Calculated properties

With MACE-MPA-0 (machine-learned potential), we obtain for BaHf$_{2}$S$_{6}$Sr (P$\bar{6}$m2, no. 187) a formation energy of -1.73 eV per atom.
Calculations on CoIr$_{3}$MgO$_{8}$ (P6$_{3}$mc, no. 186) with PBE+U yield a formation energy of -1.45 eV per atom.
Calculations on AgAlCuNi (F$\bar{4}$3m, no. 216) with PBE yield a formation energy of -0.13 eV per atom.
With MACE-MPA-0 (machine-learned potential), we obtain for Al1 Ga1 In2 Se6 (R3) a formation energy of -0.50 eV per atom.
With PBE, we obtain for Ag$_{2}$Cu$_{3}$NiSn$_{2}$ (Pm, no. 6) a formation energy of 0.06 eV per atom.
Calculations on Cd5S4Se (Imm2) with PBEsol yield a formation energy of -0.60 eV per atom.
With PET-MAD-S 1.6 (machine-learned potential), we obtain for AgAl$_{2}$Cu (P$\bar{3}$m1, no. 164) a formation energy of 0.05 eV per atom.
Calculations on Re4SeTe7 (P3m1) with LDA yield a formation energy of 0.29 eV per atom.
Calculations on CHfNTa (R3m, no. 160) with PBEsol yield a formation energy of -1.26 eV per atom.
With r2SCAN, we obtain for Na$_{2}$S$_{6}$TeV$_{3}$ (P$\bar{6}$2m, no. 189) a formation energy of -1.10 eV per atom.
With LDA, we obtain for As$_{2}$C$_{2}$HfTa$_{3}$ (P3m1, no. 156) (remark: doubtful: it includes the strain energy of another functional's geometry) a formation energy of -0.34 eV per atom.
Calculations on CsCl-type SbTh with r2SCAN yield a formation energy of -0.92 eV per atom.
Calculations on Hf$_{2}$N$_{5}$Nb$_{2}$Si (Immm, no. 71) with SevenNet-0 (machine-learned potential) yield a formation energy of -1.01 eV per atom.
With r2SCAN+D3(BJ), we obtain for C$_{5}$Si$_{3}$Sn$_{2}$ (Cm, no. 8) (remark: doubtful: it includes the strain energy of another functional's geometry) a formation energy of 0.14 eV per atom.
With LDA, we obtain for rhombohedral LaGaO3 (R-3c) a formation energy of -3.11 eV per atom.
With LDA, we obtain for As$_{5}$In$_{8}$P$_{3}$ (Pm, no. 6) (Pm-ordered, unlike-pair fraction 54%) (remark: doubtful: it includes the strain energy of another functional's geometry) a formation energy of -0.20 eV per atom.
With PBE+U, we obtain for Na$_{2}$Ni$_{2}$O$_{7}$Zn$_{4}$ (P4$_{2}$/mnm, no. 136) a formation energy of -1.51 eV per atom.
With LDA, we obtain for Hf$_{3}$O$_{8}$Zr (Amm2, no. 38) (remark: doubtful: it includes the strain energy of another functional's geometry) a formation energy of -4.00 eV per atom.
Calculations on S$_{3}$SeZr$_{2}$ (P3m1, no. 156) with rev-vdW-DF2 yield a formation energy of -1.62 eV per atom.
Calculations on chalcopyrite CuGaS$_{2}$ with PBE yield a formation energy of -0.58 eV per atom.
Calculations on Ge$_{2}$PbSi (R3m, no. 160) with revPBE (remark: doubtful: it includes the strain energy of another functional's geometry) yield a formation energy of 0.25 eV per atom.
With LDA, we obtain for AsGaP$_{2}$S$_{6}$ (R3, no. 146) a formation energy of -0.25 eV per atom.
With PBEsol, we obtain for CdHgSTe (R3m) a formation energy of -0.26 eV per atom.
With WC, we obtain for GeNiRuSi (Pmn2$_{1}$, no. 31) (remark: doubtful: it includes the strain energy of another functional's geometry) a formation energy of -0.48 eV per atom.